First-principles data

Q: What does PET-MAD corrected by r²SCAN, by classical dynamics give for Y2Pt5Ga4 (space group P-3m1, #164) (temperature: 1200)?
A: The average coefficient of linear thermal expansion between 300 K and 1200 K from MD simulations using a DFT-corrected machine-learning potential is 13.7 ppm/°C.